The (100) surface of V3Al2C (P4132) was studied in r²SCAN, where its surface energy equals 2.72 J/m².
L12 ScPt<sub>3</sub>(111) surface (Pm-3m) was studied in the study of adsorption in the RPA (on RPBE's orbitals and structures), where its energy of CO on one atom less that at its best other site, in the RPA equals 0.02 eV.
Within r²SCAN, Cd<sub>3</sub>Zn<sub>12</sub>VSe<sub>16</sub> (R3m) is found to have a volume of 24.0 Å³ per atom.
Fe<sub>2</sub>Co<sub>21</sub>B<sub>6</sub> (Fm-3m) was studied in r²SCAN, where its magnetic moment equals 1.26 μB per atom.
MgNb<sub>8</sub>O<sub>14</sub> (Pbam) was studied in r²SCAN, where its calculated least direct gap equals 0.65 eV.
Re3Ni7 (C2/m) was studied in r²SCAN, where its formation energy equals 0.09 eV per atom.
Ca<sub>2</sub>AgAu<sub>2</sub> (Immm) was studied in r²SCAN, where its formation energy equals -0.67 eV per atom.
AgSc7B24O48 (C2) was studied in PBE0, where its calculated band gap equals 2.43 eV.
Within r2SCAN+rVV10, the tetragonal Zn4KAs2P(001) surface (P4/mmm, No. 123) is found to have a semilocal electron affinity of 1.79 eV and a semilocal ionisation energy of 2.02 eV.
CuSbS<sub>2</sub>(102) surface (Pnma) was studied in r²SCAN, where its surface energy equals 0.28 J/m².
Within r²SCAN, a neutral nitrogen-site vacancy in orthorhombic LiMgN is found to have a change of the net moment by a vacancy of 0.75 μB.
Within G₀W₀@r2SCAN (with r2SCAN's spin-orbit coupling added), Ba<sub>3</sub>In<sub>2</sub>O<sub>6</sub> (I4/mmm) is found to have a calculated least direct gap by G0W0 with spin-orbit coupling of 3.08 eV and a calculated excess of the least direct gap over the band gap by G0W0 with spin-orbit coupling of 0.60 eV.
Within G0W0 with the Bethe-Salpeter equation (from r2SCAN), AuSbSO2F6 (P21/c) is found to have a calculated optical gap by G0W0 and the Bethe-Salpeter equation of 2.72 eV, an energy of the lowest direct exciton by G0W0 and the Bethe-Salpeter equation of 2.73 eV and a calculated binding energy of the exciton that the optical gap counts of 1.96 eV.
Within r²SCAN, Mg3ZnSe4 (P-43m) is found to have a density of 3.71 g/cm³, an energy above competing phases of 16 meV/atom and a cohesive energy of 3.39 eV/atom.
Within r²SCAN, corundum-type Ga<sub>2</sub>O<sub>3</sub>(01-15) surface is found to have a surface energy of 1.56 J/m².
Within HSE06, ordered Mg<sub>0.5</sub>Hg<sub>0.25</sub>Cd<sub>0.25</sub>S (I-42m) is found to have a calculated band gap of 2.58 eV.
Within r2SCAN+rVV10, Na<sub>2</sub>Ba<sub>2</sub>Mg<sub>15</sub>(12-32) surface (R-3m) is found to have a surface energy of 0.74 J/m².
Rb2Ga2Sb2O7 (P-3m1) was studied in r²SCAN, where its shear modulus equals 22 GPa and its Young's modulus equals 56 GPa.
Within r2SCAN+rVV10, ScRh<sub>3</sub>(211) surface (Pm-3m) is found to have a work function of 4.20 eV.
HfSe<sub>2</sub>S (P2<sub>1</sub>/m) was studied in HSE06+D3, where its calculated band gap equals 0.89 eV.
Within r²SCAN, a neutral oxygen-site vacancy in Cd<sub>2</sub>UO<sub>5</sub> (C2/c) (at the O-rich extreme) is found to have a formation energy of 3.49 eV.
BaSiO<sub>3</sub> (P-1) was studied in r²SCAN, where its magnetic moment equals 0.00 μB per atom.
Within r²SCAN, Ni<sub>2</sub>SiAs (Pbca) is found to have a formation energy of -0.38 eV per atom.
AgAu<sub>4</sub>Sn (C2) was studied in r²SCAN, where its formation energy equals -0.04 eV per atom.